{"compound": "one adsorbed Cu atom at an A-type step (square microfacet) of Cu(111) with an alternating Cu–Al step edge", "method": "GGA-PBEsol", "remark": "the same calculation in r2SCAN+rVV10 missed its lab check on barriers; the added element's arrangement is assumed", "upper-terrace diffusion barrier (hopping) [eV]": 0.056, "edge-diffusion activation barrier at the lower step edge (hop mechanism) [eV]": 0.387, "downhill hopping barrier across the step, from the upper edge [eV]": 0.442, "excess energy of the hop-down transition state over the terrace-hop transition state [eV]": 0.333, "push-out barrier for step descent, from the upper edge [eV]": 0.269, "Schwoebel barrier for exchange at the step edge (descent saddle less terrace saddle) [eV]": 0.160}